Simulation summary

WMo3S8 (No. 25), +3% biaxial strain parallel to (010), zero out-of-plane strain by DFT-LDA -> theoretical Eg 0.41 eV
Fe2Pt3Co3 (No. 99), +0.8% (001) biaxial strain by DFT (PBEsol) -> magnetic moment per atom 1.46 μ_B/atom
Fe2ZrSi2 (No. 139), -1.2% (001) biaxial strain by rev-vdW-DF2 -> average volume per atom 13.6 Å³/atom
V2PbGe (No. 47) by DFT (PBEsol) -> average DOS within approximately ±0.2 eV of the Fermi level 0.903 states/eV per atom, Fermi-surface average of vF 3.356 10⁵ m/s
Zn2SSe (No. 160), [0001] axis strained uniaxially by +0.8% by HSE06@PBE -> theoretical Eg 2.53 eV
GaAl2B2As5 (No. 44), [100] axis strained uniaxially by -1% by HSE06 hybrid DFT -> theoretical Eg 1.19 eV
WGeSi (No. 8) by DFT-LDA -> average DOS within approximately ±0.2 eV of the Fermi level 0.160 states/eV per atom
cubic HfO2 (No. 225) by DFT-LDA (remark: doubtful: it includes the strain energy of another functional's geometry) -> formation enthalpy -3.96 eV per atom; vs lab value: HfO2 (monoclinic, P21/c): formation enthalpy = -1117.6 kJ/mol (298 K, combustion calorimetry)
K2AgLuCl6 (No. 225), external pressure of 1 GPa by HSE06+D3(BJ)-ATM -> theoretical minimum vertical band gap 5.519 eV
InGa4AlP6 (Cm), +1.5% biaxial strain in the (100) plane by DFT (PBEsol) -> hole conductivity effective mass (directional harmonic mean) 0.259 m_e, strain energy Es 4.686 meV/atom, mean in-plane stress σ∥ (positive = tensile) 2.443 GPa
Pb2HfTiO6 (No. 99) by r2SCAN meta-GGA -> hole conductivity effective mass (directional harmonic mean) 0.560 m_e, G_VRH 50.85 GPa, polycrystalline Young's modulus (Hill) 133.8 GPa, C11 268.2 GPa, C12 82.19 GPa
SnH4 (Pban) by PBEsol+D3(BJ) -> average volume per atom 13.0 Å³/atom
SrSc2HfO6 (No. 44), +0.75% (001) biaxial strain by DFT (PBEsol) -> average volume per atom 12.6 Å³/atom
Mo2S3Se (No. 44) by PBE+D3(BJ) -> average volume per atom 17.9 Å³/atom
epsilon-FeSi (No. 198), uniaxial ε_[001] = +2.4%, ε⊥ = 0 by CHGNet 0.3.0 (machine-learned potential) -> lowest optical phonon frequency at Γ (imaginary shown as negative) 67.07 cm^-1
PbSiGe6 (Amm2) by PBEsol+D3 -> average volume per atom 24.3 Å³/atom